DFT results

Calculations on ZnPd(NH<sub>3</sub>)<sub>4</sub>(C<sub>2</sub>O<sub>4</sub>)<sub>2</sub>·4H<sub>2</sub>O [I222] with r2SCAN+rVV10 yield a quadrupole coupling size (Zn) of 8.93 MHz, a highest NQR line (Zn) of 2.67 MHz, a field gradient Vzz (C) of 3.72 ×10²¹ V/m² and a field gradient's asymmetry (C) of 0.31. With DFT-r2SCAN, we obtain for Pd<sub>4</sub>Ag<sub>3</sub>Zn [I4/mmm] a quadrupole coupling size (Zn) of 0.865 MHz and a highest NQR line (Zn) of 0.260 MHz. Calculations on Sr<sub>2</sub>InAlO<sub>5</sub> [Cmc2<sub>1</sub>] with DFT-r2SCAN yield a quadrupole coupling size (Al) of 8.31 MHz and a highest NQR line (Al) of 2.41 MHz. With r2SCAN+rVV10, we obtain for C<sub>14</sub>H<sub>8</sub>CuN<sub>6</sub>O<sub>2</sub> [P-1] a quadrupole coupling size (O) of 12.4 MHz and a highest NQR line (O) of 3.32 MHz. Calculations on TlAlTiO<sub>4</sub> [Imm2] with DFT-r2SCAN yield a quadrupole coupling size (Ti) of 9.99 MHz and a highest NQR line (Ti) of 2.00 MHz. Calculations on TiAlB<sub>4</sub> [Immm] with DFT-r2SCAN yield a quadrupole coupling size (Al) of 4.51 MHz, a highest NQR line (Al) of 1.25 MHz, a field gradient Vzz (B) of 0.97 ×10²¹ V/m², a field gradient's asymmetry (B) of 0.23, a quadrupole coupling size (B) of 0.953 MHz and a highest NQR line (B) of 0.481 MHz. With DFT-r2SCAN, we obtain for SrInAl [Pnma] a quadrupole coupling size (In) of 41.7 MHz, a highest NQR line (In) of 6.47 MHz, a field gradient Vzz (Al) of -0.58 ×10²¹ V/m², a field gradient's asymmetry (Al) of 0.94, a quadrupole coupling size (Al) of 2.04 MHz and a highest NQR line (Al) of 0.546 MHz. With DFT-r2SCAN, we obtain for SrAl<sub>2</sub>O(BO<sub>3</sub>)<sub>2</sub> [R32] a quadrupole coupling size (Al) of 10.7 MHz, a highest NQR line (Al) of 3.22 MHz, a field gradient Vzz (B) of 2.72 ×10²¹ V/m², a field gradient's asymmetry (B) of 0.00, a quadrupole coupling size (B) of 2.67 MHz and a highest NQR line (B) of 1.34 MHz.